Computed values

According to r2SCAN+rVV10, WTe2 [R3m] (-1.5% biaxial strain in the (0001) plane) has an ε⊥ (normal to the (0001) plane) of 1.033 %.
At the GGA-PBEsol level, TiFe2Co2Au [Imm2] (remark: doubtful) shows a compression modulus of 194 GPa.
At the r²SCAN level, PtPdNi2Si2 [P4mm] shows a volume of 13 Å³/atom.
According to r²SCAN, Na2AlGaSe4 [I-42m] has an average high-frequency dielectric constant of 5.375, a zero-frequency electronic refractive index (directional average) of 2.318 and a Δn (ne − no) of 0.262.
According to HSE, Cd2HgSeS2 [Imm2] has a cell length a of 4.234 Å, a lattice parameter b of 4.234 Å, a c of 17.92 Å, a ρ_calc of 5.877 g/cm3, an average nearest-neighbor distance ⟨dNN⟩ of 2.575 Å and a mean interatomic distance between sulfur and its 4 nearest neighbouring atoms of 2.562 Å.
At the r²SCAN level, TaWNi [Ima2] shows a density of electronic states g(E) within roughly 0.4 eV on either side of the Fermi level of 0.767 states/eV per atom, a largest normal-mode wavenumber at the simulation cell's Brillouin-zone center of 357.0 cm^-1 and a ΔH_mix relative to W2Ni (I4/mcm) and Ta2Ni (I4/mcm) of -19.98 meV atom⁻¹.
At the GGA-PBEsol level, BaB2PbO6 [R-3] shows a compression modulus of 93 GPa.
According to PET-OMat-S (machine-learned potential), MnCo2Al3 [P4/mmm] has an elastic stiffness coefficient c44 of 136.9 GPa, a Hill-averaged Poisson ratio of 0.262, an isotropic aggregate VP of 6.898 km/s, a transverse elastic wave velocity in the polycrystal of 3.917 km/s and an elastic Debye temperature θD of 565.3 K.